Simulation summary

According to r2SCAN on HSE06 geometries, interstitial Ru in alpha-Al2O3 [R-3c] (charge +1, spin 1/2, about Ci symmetry, nucleus: Ru with 6 O at 2.08 to 2.23 Å and 2 Al at 2.23 to 2.24 Å, part of the defect and with the most spin) (remark: transition-metal guests' couplings missed their lab check; the orbital term is left out, and may be large) has an A<sub>iso</sub>(¹⁰¹Ru) of 57.1 MHz and a ¹⁰¹Ru anisotropic hyperfine constant b (A∥ = a + 2b) of -31.8 MHz.